First-principles data

gallium zinc oxide (amorphous, 1 Ga per 2 Zn), O atom (neighbours Ga at 1.87 Å (which has 4 O), Zn at 1.90 Å (4 O), Zn at 2.03 Å (4 O); 3.64 Å from the defect) at an O vacancy (charge 0; the missing O was bonded to 1 Ga and 2 Zn; nearest metals Zn at 1.3 Å, Ga at 1.6 Å, Zn at 2.2 Å, Zn at 3.4 Å and Ga at 3.4 Å), 1 eV broadening, energy scale calibrated to ZnO's measured peak
functional: r²SCAN with a full core hole
remark: such values missed their lab check; a learned potential made the glass
onset of the O K-edge absorption (where the cross-section reaches 0.25 Mb): 531.97 eV
centroid of the O K-edge absorption (over 528 to 548 eV): 538.47 eV
peak energy of the O K-edge absorption (1st of 3 peaks): 534.3 eV
peak energy of the O K-edge absorption (2nd of 3 peaks): 536.9 eV
peak energy of the O K-edge absorption (3rd of 3 peaks): 541.2 eV

amorphous 2:3:1 indium-gallium-zinc oxide, O atom (neighbours Ga at 1.89 Å (which has 4 O), Zn at 2.02 Å (4 O), Zn at 2.04 Å (4 O), In at 2.13 Å (5 O); 2.64 Å from the defect) at an O vacancy (charge +2; the missing O was bonded to 2 In and 2 Ga; nearest metals Ga at 2.2 Å, In at 2.4 Å, In at 2.5 Å, Ga at 3.0 Å and Ga at 3.3 Å), 1 eV broadening, energy scale calibrated to ZnO's measured peak
functional: r²SCAN with a full core hole
remark: such values missed their lab check; a learned potential made the glass
onset of the O K-edge absorption (where the cross-section reaches 0.25 Mb): 532.45 eV
centroid of the O K-edge absorption (over 528 to 548 eV): 538.47 eV
peak energy of the O K-edge absorption (1st of 2 peaks): 535.9 eV
peak energy of the O K-edge absorption (2nd of 2 peaks): 544.0 eV